First-principles data

## AsH2(tBu) adsorbed on α-cristobalite SiO2(101) with 4.9 single silanols per nm², non-dissociative adsorption, θ = 0.61 nm⁻²
r2SCAN+rVV10 results
slab deformation energy: 0.06 eV
adsorbate preparation energy: 0.01 eV
adsorbate-slab interaction energy, excluding deformation energies: -0.61 eV
E_ads,nl (nonlocal dispersion part of the adsorption energy): -0.27 eV

## SiCl4 adsorbed on bare Cu(111), coverage 1.14 per nm², intact
r2SCAN+rVV10 results
remark: at best metastable, as a reacted form is lower in r2SCAN+rVV10
slab deformation energy: 0.00 eV
adsorbate preparation energy: 0.00 eV
adsorbate-slab interaction energy, excluding deformation energies: -0.51 eV
E_ads,nl (nonlocal dispersion part of the adsorption energy): -0.39 eV
adsorption ΔZPE: 0.01 eV
highest-frequency harmonic mode of the adsorbate: 616 1/cm